DFT results

Q: What does PET-OMat-S (machine-learned potential) give for Ba2CuAs2 (Cmc2_1)?
A: The cell volume per atom is 32.1 Å^3/atom.

Q: What does r²SCAN give for Lu4Sb3Se (Pmm2)?
A: The cell volume per atom is 27.5 Å^3/atom.

Q: What does r²SCAN give for In2GaAlO6 (Cm) (+1% equibiaxial strain in (010))?
A: The cell volume per atom is 11.8 Å^3/atom.

Task: estimate the MACE-MPA-0 (machine-learned potential) result for Ca3Mn2CoRu3P6 (F222).
Answer: cell volume per atom 15.5 Å^3/atom

Task: estimate the PET-MAD-S 1.6+D3(BJ) (machine-learned potential) result for In4S2Se3Te (Pm) (external pressure of 4.5 GPa).
Answer: cell volume per atom 23.5 Å^3/atom

Q: What does PET-OMAD-S (machine-learned potential) give for La3Y3Pd8 (R3)?
A: The cell volume per atom is 21.4 Å^3/atom.

Q: What does rVV10 give for Ca6SO2Cl6 (P-31m)?
A: The cell volume per atom is 22.7 Å^3/atom.

Q: What does PBEsol+D3(BJ) give for Ag7Ga2 (P-3m1)?
A: The cell volume per atom is 15.8 Å^3/atom.